Computed values

RPBE//rev-vdW-DF2 gives Al(CH3)Cl2 adsorbate on NiAl(100), Al-terminated (remark: the same calculation in rev-vdW-DF2 missed its lab check) an adsorption energy (negative if bound) of -1.71 eV and a formation energy (against Al(s), CH4(g), HCl(g) and H2(g)) of -3.13 eV.
rev-vdW-DF2 gives BCl3 over a complete fcc-hollow H adlayer on Co(0001) (molecular adsorbate, areal density 1.19 nm⁻²) (remark: not checked against measurements) an adsorption energy (negative if bound) of -0.34 eV.
r²SCAN+rVV10//rev-vdW-DF2 predicts that AlH(CH3)2 on the (101) face of Al/Cu-terminated θ-CuAl2 (remark: the same calculation in rev-vdW-DF2 missed its lab check) has an adsorption energy (negative if bound) of -1.66 eV and a formation energy (against Al(s), CH4(g) and H2(g)) of 0.30 eV.
rev-vdW-DF2 predicts that BH3 adsorbed on the Rh(211) surface precovered with 10.3 × 10^14 B atoms/cm² (surface cell area 1.07 nm²) (remark: this method missed its lab check on clean surfaces) has an adsorption energy (negative if bound) of -2.63 eV and a change in adsorption energy from the clean surface (positive if weaker) of 0.11 eV.